DFT results

| Compound | Symmetry | System | Theory | Lowest optical phonon at the zone centre (negative if imaginary) [cm⁻¹] |
|---|---|---|---|---|
| NiAs-type AlAs | P63/mmc | uniaxial strain ∥ [0001]: +1% | HSE06 | 160.1 |